Calculated properties

With Boltzmann equation in PET-MAD, on a structure that the potential relaxed and DFT didn't, we obtain for PbGaAlO4 (space group Cc, No. 9) (temperature: 300) a mean phonon thermal conductivity κph at 300 K from the Peierls-Boltzmann equation with a learned interatomic potential of 1.22 W m⁻¹ K⁻¹, a lattice thermal conductivity (LTC) along the highest-LTC direction, MLFF-based BTE, 300 K of 1.43 W m⁻¹ K⁻¹, a MLIP-BTE phonon thermal conductivity at 300 K, minimised over all directions of 0.99 W m⁻¹ K⁻¹, a lattice thermal conductivity anisotropy ratio κ_max/κ_min at 300 K (BTE, machine-learned potential) of 1.44, an isotropic average of κl at 300 K in the absence of isotopic disorder (MLFF-based Boltzmann transport calculation) of 1.22 W m⁻¹ K⁻¹ and a mean relative phonon linewidth at 300 K (BTE, machine-learning potential) of 4.94 %.

Calculations on TaSe5 (space group Cmcm) with r2SCAN+rVV10 yield a theoretical energy gap of 0.0 eV.

With r²SCAN, we obtain for Cs2GaP (space group I-4, No. 82) a largest local moment of 0.06 μ_B, a saturation magnetization of 0.03 T and a magnitude of the spin polarization at the Fermi level of 62 %.

With r²SCAN, we obtain for TiTaVO6 (space group P42nm, No. 102) (remark: the magnetic order is undecided) a largest local moment of 1.47 μ_B, a saturation magnetization of 0.24 T and a lowest energy among non-FM spin configurations, referenced to FM of -4 meV per magnetic atom.

With r2SCAN+rVV10, we obtain for Mg3CdTe4 (space group P-4m2) a ΔHf of -0.9 eV atom⁻¹.

With ensemble Monte Carlo (on r2SCAN's valleys corrected by HSE06), we obtain for ordered Ga0.5Al0.5As0.5P0.5 (space group R3m, No. 160) a (v_peak − vd(2E_peak))/v_peak for electrons of 6 %, a maximum of the electron velocity–field curve of 1.07 10⁷ cm/s, a field E at which electron vd reaches 90% of v_max of 41 kV/cm, a MC-simulated electron mobility μn along the applied field of 560 cm² V⁻¹ s⁻¹, a mean electron energy ⟨E⟩ (F = 100 kV/cm) of 0.244 eV and an average electron velocity over the first 50 nm at 100 kV/cm of 1.30 10⁷ cm/s.

Calculations on TmMgAgAs2 (space group P3m1, No. 156) with r2SCAN+rVV10 yield a ΔHf of -0.9 eV atom⁻¹.

With r2SCAN+rVV10, we obtain for K2Pr3CuIn2SeS6 (space group P3m1, No. 156) (remark: 4f moments left out) a net magnetization of 0.0 μ_B/atom.

With r²SCAN, we obtain for Li2NiGeO4 (space group P4122) a ΔHf of -1.9 eV atom⁻¹.

Calculations on FeCo3Ni4 (space group P4/mmm, No. 123) with r²SCAN yield a cell volume per atom of 11 Å^3/atom.

With r²SCAN, we obtain for ZnGeN2 (zinc germanium nitride) (space group P-4m2, No. 115) a bulk modulus B of 190 GPa.

With the Bethe-Salpeter equation (on r2SCAN's bands), we obtain for K9Na3HgBe5F24 (space group R3) (gap: G0W0) an Eb^BSE (lowest singlet exciton) of 3.568 eV, a total oscillator strength density of the lowest-lying bright exciton of 0.13 per nm³, a first bright exciton's oscillator strength in its most strongly absorbed polarisation of 0.2 per nm³ and a ΔEST of 903.3 meV.

Calculations on ScRu2Si2 (space group I4/mmm, No. 139) with r²SCAN yield a ΔHf of -0.8 eV atom⁻¹.

Calculations on the (110) facet of GaTaO4 (gallium tantalate) (space group Pnc2, No. 30) with r²SCAN yield a surface energy of 1.6 J/m^2.

With Boltzmann equation in PET-MAD, on a structure that the potential relaxed and DFT didn't, we obtain for Rb2WSeO6 (space group Pnma, No. 62) (temperature: 300) an off-diagonal fraction κOD/κL at 300 K (phonon Boltzmann transport, MLFF) of 31.10 %, a 4ph share of the total scattering rate of heat-carrying phonons at 300 K (phonon BTE with an ML potential) of 16.2 %, a phonon mean free path at 50% cumulative lattice thermal conductivity at 300 K (BTE, machine-learning potential) of 2.0 nm, a lattice contribution to the a-axis thermal conductivity at 300 K (MLFF + BTE) of 1.77 W m⁻¹ K⁻¹, a b-axis lattice thermal conductivity at 300 K (machine-learned interatomic potential, phonon BTE) of 0.47 W m⁻¹ K⁻¹ and a lattice thermal conductivity κL in the c direction at 300 K from the phonon BTE with a machine learning interatomic potential of 0.46 W m⁻¹ K⁻¹.

Calculations on SrPb4Te5 (space group Immm, No. 71) with r2SCAN+rVV10 yield a cell volume per atom of 35 Å^3/atom.

Calculations on W2B3 (space group R-3m, No. 166) with r2SCAN+rVV10 yield a modulus of elasticity in shear of 232 GPa and a modulus of elasticity in tension of 560 GPa.

With r2SCAN, at 300 K with vibrations, we obtain for Y2HfO5 (space group Cmcm, No. 63) an equilibrium volume at 300 K (r2SCAN + phonons) of 15.61 Å^3/atom.

Calculations on the c-boron nitride (110) surface with r²SCAN yield an ionization potential (IP) of 6.1 eV.

Calculations on LuCu6Ta7O22 (space group C2) with r2SCAN+U yield a bulk modulus B of 211 GPa.

Calculations on Na2ZnSnSe4 (space group I-42m, No. 121) with r²SCAN yield a cell volume per atom of 24 Å^3/atom.

With r²SCAN, we obtain for TlYSiO4 (space group Pnma, No. 62) a modulus of elasticity in shear of 31 GPa and a modulus of elasticity in tension of 84 GPa.

Calculations on BaLaSbTe (space group R3m, No. 160) with HSE06 yield a theoretical energy gap of 0.9 eV.

Calculations on Ca2Ti2SnO8 (space group C2/m, No. 12) with r2SCAN+rVV10 yield a crystallographic density Dx of 4.23 g cm⁻³, an energy relative to competing phases of 58 meV/atom and a crystal binding energy relative to isolated atoms of 6.21 eV atom⁻¹.

Calculations on K7PuB48 (space group Pm-3m) (wavelength: 555, thickness: 200) with r2SCAN, from the optical spectrum yield a free-carrier plasma frequency ωp of 2.45 eV.

With r²SCAN, we obtain for WAl2 (space group P6422) a ΔHf of 0.0 eV atom⁻¹.

Calculations on ordered LiZnIn0.5Ga0.5P2 (space group P3m1, No. 156) with r²SCAN yield a κL along a at 300 K (BTE, r2SCAN) of 3.97 W m⁻¹ K⁻¹, a κL along b at 300 K (r2SCAN, phonon BTE) of 3.97 W m⁻¹ K⁻¹, a c-axis κ_lat at 300 K from first-principles Boltzmann transport (r²SCAN) of 2.16 W m⁻¹ K⁻¹, a Λ at κ_cum/κL = 0.5 (r2SCAN phonon BTE, 300 K) of 51.8 nm, a mean κ_lat at 300 K with no phonon–isotope scattering (r2SCAN phonon BTE) of 3.40 W m⁻¹ K⁻¹ and a 4ph scattering rate Γ_4ph normalised by the total rate for heat-carrying modes at 300 K (BTE with r2SCAN force constants) of 16.2 %.

Calculations on monoclinic double perovskite Pb2CoTeO6 (space group P21/c, No. 14) (temperature: 300) with Boltzmann equation in the hybrid HSE06 yield a HSE06-BTE average phonon linewidth normalized by frequency at 300 K of 18.98 %.

With r²SCAN, we obtain for HfTa11C6 (space group P-3m1, No. 164) a crystallographic density Dx of 14.79 g cm⁻³, an energy relative to competing phases of 8 meV/atom, a crystal binding energy relative to isolated atoms of 8.45 eV atom⁻¹ and a DOS(EF) of 0.17 per eV per atom.

Calculations on the Cu2CdSiTe2Se2 (113) surface (space group Fmm2, No. 42) with r2SCAN+rVV10 yield a surface energy of 0.5 J/m^2.

With Boltzmann equation in PET-MAD, on a structure that the potential relaxed and DFT didn't, we obtain for CsHg2AlTe4 (space group P3121, No. 152) (temperature: 300) a mean phonon thermal conductivity κph at 300 K from the Peierls-Boltzmann equation with a learned interatomic potential of 0.25 W m⁻¹ K⁻¹, a lattice thermal conductivity (LTC) along the highest-LTC direction, MLFF-based BTE, 300 K of 0.30 W m⁻¹ K⁻¹, a MLIP-BTE phonon thermal conductivity at 300 K, minimised over all directions of 0.15 W m⁻¹ K⁻¹, a lattice thermal conductivity anisotropy ratio κ_max/κ_min at 300 K (BTE, machine-learned potential) of 1.94, an isotropic average of κl at 300 K in the absence of isotopic disorder (MLFF-based Boltzmann transport calculation) of 0.25 W m⁻¹ K⁻¹ and a mean relative phonon linewidth at 300 K (BTE, machine-learning potential) of 5.00 %.

With r²SCAN, we obtain for YNb3O6 (space group P6322) a cell volume per atom of 13 Å^3/atom.